Simulation summary

Crystal & System & Functional & Remark & Formation energy (against CH4(g) and H2(g)) [eV] & Change in adsorption energy from the clean surface (positive if weaker) [eV] \\
\hline
atomic C adsorbed on Rh(111) precovered with 4.0 I per nm² & 1.01 nm² cell & rev-vdW-DF2 & this method missed its lab check on clean surfaces & 1.82 & 0.43 \\